Simulation summary

Crystal  Case  Method  Remark  Si 2p core-level shift relative to the mean binding energy inside defect-free Si [eV]  Initial-state contribution to the Si 2p core-level shift relative to the mean line position inside the defect-free Si [eV]  Total minus initial-state Si 2p binding energy shift, both relative to the interior average of the defect-free Si [eV]
SiO2/Si(001) structure after nitridation  Si atom (bonded to 1 N at 1.75 Å, 1 S at 2.16 Å and 2 Si at 2.34 to 2.36 Å; bonded to the added S; 1.2 Å into the Si from the interface) at a regular Si-Si bond with added S (charge 0; 0.9 Å into the Si from the interface) in a stack  PBEsol ΔSCF on HSE06 geometries  atoms' shifts narrowly missed their lab check; one small model of the interface; the frozen core made Si's shifts 12% too large in test molecules  1.05  0.74  0.31